Computed values

| Formula | Space group | Case | Method | Remark | Result |
|---|---|---|---|---|---|
| HgCdTeSe | R3m | interstitial Ag | r2SCAN+rVV10 | - | binding energy Eb of one inserted Ag atom -1.24 eV; V(host + one Ag atom) − V(host) 15.8 Å^3; Δμ_tot of the cell upon incorporation of a single Ag atom 0.00 Bohr magnetons |
| Ba4CN4 | Pnma | Ag interstitial defect (Ag_i) | r2SCAN meta-GGA | may include the filling of a band | binding energy Eb of one inserted Ag atom -2.13 eV |
| B2BaS4 | Cc | Ag interstitial defect (Ag_i) | r2SCAN+rVV10 | - | binding energy Eb of one inserted Ag atom -2.19 eV; V(host + one Ag atom) − V(host) 18.1 Å^3; Δμ_tot of the cell upon incorporation of a single Ag atom 1 Bohr magnetons |
| CdZnTe2 | I-42d | interstitial Ag | r2SCAN+rVV10 | may include the filling of a band | binding energy Eb of one inserted Ag atom -2.13 eV |
| Cd3Zn2TeSe4 | Imm2 | interstitial Ag | r2SCAN meta-GGA | may include the filling of a band | binding energy Eb of one inserted Ag atom -1.93 eV |
| strontium tungsten oxide (Sr3W2O9) | C2/c | Ag interstitial defect (Ag_i) | r2SCAN meta-GGA | may include the filling of a band, for that concentration alone | binding energy Eb of one inserted Ag atom -4.87 eV |
| yttrium tantalum nitride (YTa2N4) | Cmcm | Ag interstitial defect (Ag_i) | r2SCAN meta-GGA | - | binding energy Eb of one inserted Ag atom -6.40 eV; V(host + one Ag atom) − V(host) 17.7 Å^3; Δμ_tot of the cell upon incorporation of a single Ag atom 0.00 Bohr magnetons |
| alpha-ZnP2O6 | C2/c | interstitial Ag | r2SCAN meta-GGA | - | binding energy Eb of one inserted Ag atom -3.20 eV; V(host + one Ag atom) − V(host) 55.9 Å^3; Δμ_tot of the cell upon incorporation of a single Ag atom 0.99 Bohr magnetons |
| zirconium copper nitride (Zr4CuN2) | Cmcm | Ag interstitial defect (Ag_i) | r2SCAN meta-GGA | with one Cu atom pushed out of its site, with the framework broken | binding energy Eb of one inserted Ag atom -3.71 eV |
| H-type La2O7Si2 | - | Ag interstitial defect (Ag_i) | r2SCAN meta-GGA | - | binding energy Eb of one inserted Ag atom -4.22 eV; V(host + one Ag atom) − V(host) 27.3 Å^3; Δμ_tot of the cell upon incorporation of a single Ag atom 1 Bohr magnetons |
| α-O2Pb | - | Ag interstitial defect (Ag_i) | r2SCAN meta-GGA | - | binding energy Eb of one inserted Ag atom -1.31 eV; V(host + one Ag atom) − V(host) 23.1 Å^3; Δμ_tot of the cell upon incorporation of a single Ag atom 0.00 Bohr magnetons |
| CsS4SiSm | P212121 | Ag interstitial defect (Ag_i) | r2SCAN+rVV10 | may include the filling of a band | binding energy Eb of one inserted Ag atom -2.52 eV |
| Ca3Pd4Bi8 | Pbam | interstitial Ag | r2SCAN+rVV10 | - | binding energy Eb of one inserted Ag atom -1.01 eV; V(host + one Ag atom) − V(host) 21.2 Å^3; Δμ_tot of the cell upon incorporation of a single Ag atom 0.00 Bohr magnetons |
| cadmium beryllium selenide (Cd3BeSe4) | P-43m | Ag interstitial defect (Ag_i) | r2SCAN+rVV10 | in a cell of 16 atoms, may include the filling of a band | binding energy Eb of one inserted Ag atom -2.07 eV |
| calcium hafnium oxide (Ca2Hf7O16) | R-3 | Ag interstitial defect (Ag_i) | r2SCAN meta-GGA | with the framework broken | binding energy Eb of one inserted Ag atom -5.68 eV |
| yttrium aluminum nitride (YAl3N4) | Cm | Ag interstitial defect (Ag_i) | r2SCAN meta-GGA | with the framework broken | binding energy Eb of one inserted Ag atom -3.85 eV |
| MgHg2Cd2Te5 | I-4m2 | interstitial Ag | r2SCAN+rVV10 | may include the filling of a band | binding energy Eb of one inserted Ag atom -1.39 eV |
| zinc-blende CdS | F-43m | interstitial Ag | r2SCAN meta-GGA | - | binding energy Eb of one inserted Ag atom -2.05 eV; V(host + one Ag atom) − V(host) 21.9 Å^3; Δμ_tot of the cell upon incorporation of a single Ag atom 0.00 Bohr magnetons |
| ZnIn2GeN4 | I-42m | interstitial Ag | r2SCAN meta-GGA | may include the filling of a band, with the framework broken | binding energy Eb of one inserted Ag atom -3.77 eV |
| ordered In0.125Ga0.875Sb | F-43m | Ag interstitial defect (Ag_i) | r2SCAN+rVV10 | - | binding energy Eb of one inserted Ag atom -1.72 eV; V(host + one Ag atom) − V(host) 26.2 Å^3; Δμ_tot of the cell upon incorporation of a single Ag atom 0.00 Bohr magnetons |
| ordered ZnTe0.5Se0.5 | P-4m2 | Ag interstitial defect (Ag_i) | r2SCAN+rVV10 | may include the filling of a band | binding energy Eb of one inserted Ag atom -2.43 eV |